Calculated properties

r2SCAN predicts that the Mn-containing (21-31) twin boundary (TB) in HCP Ru (boundary loaded with 1.07 solute atoms per nm²) (remark: this method missed its lab check) has an energy change on moving the solute from its most stable bulk Ru site to the most stable segregation site (negative if bound) of -0.38 eV.